Simulation summary

hydroxylated α-Al2O3(0001), with 15.3 bridging OH per nm², C atom (in C2H6AlO; bonded to 3 H and O) of the adsorbed product of the step O-AlMe2* + H2O2 → O-AlMe(OMe)* + H2O (earlier: AlMe3 monomer binds at O-H and loses Me as CH4), coverage 0.73 per nm² | r2SCAN ΔSCF on r2SCAN+rVV10 geometries (remark: its lab check passed, but had no case like this; the product may have lower forms) | C 1s binding energy (referenced to the vacuum level of the adsorbate-free surface, calibrated to one measured line): 290.49 eV
a-HfO₂ with F coverage of 6.7 nm⁻², C atom (bonded to 3 H and C; one of 2 alike) of intact adsorbed ZnEt2, adsorbate coverage of 0.84 per nm² | PBEsol ΔSCF on r2SCAN+rVV10 geometries (remark: its lab check passed, but had no case like this; one small patch, and a learned potential made the glass; the surface is metastable, as it has a lower form; a bond of the surface opens) | C 1s binding energy (referenced to the vacuum level of the adsorbate-free surface, calibrated to one measured line): 289.97 eV
Ru(0001) fully covered with fcc-site H, C atom (bonded to 3 H and C; one of 6 alike) of intact adsorbed SiH2(NHtBu)2, adsorbate coverage of 0.63 per nm² | r2SCAN ΔSCF on r2SCAN+rVV10 geometries (remark: its lab check passed, but had no case like this; at best metastable, as a reacted form is lower; the hole is probably overscreened in this small cell; a charge-transfer final state, so the main line may lie higher) | EB(C 1s) (EF = 0, calibrated to one experimental line): 284.87 eV
bare Cu(111), C atom (in C2H5N; bonded to 3 H and N) of the adsorbed product of the step NMe2* → MeN=CH2* + H* (earlier: NMe2 is adsorbed alone), coverage 1.14 per nm² | r2SCAN ΔSCF on r2SCAN+rVV10 geometries (remark: its lab check passed, but had no case like this; the product may have lower forms) | EB(C 1s) (EF = 0, calibrated to one experimental line): 285.99 eV
OCH₃-functionalized α-cristobalite SiO₂(101) (4.9 groups/nm²), surface C atom (bonded to 3 H, and to C of the adsorbate; 2.0 Å above the adsorbate-free surface's top heavy atom) beside reacted InMe3 (split into C2H6In (on O) and C2H6 (with CH3 from the slab, with no bond to the surface)), adsorbate coverage of 0.61 per nm² | HSE06 ΔSCF on r2SCAN+rVV10 geometries (remark: its lab check passed, but had no case like this; other products may be lower) | C 1s binding energy (referenced to the vacuum level of the adsorbate-free surface, calibrated to one measured line): 289.86 eV
clean (10-10) surface of GaN, C atom (bonded to 3 H and Pt; C-Pt 2.07 Å) of intact adsorbed Pt(MeCp)Me3, adsorbate coverage of 1.01 per nm² | HSE06 ΔSCF on r2SCAN+rVV10 geometries (remark: its lab check passed, but had no case like this; partly dissociated, with a bond stretched by over 18%; at best metastable, as a reacted form is lower) | C 1s binding energy (referenced to the vacuum level of the adsorbate-free surface, calibrated to one measured line): 289.38 eV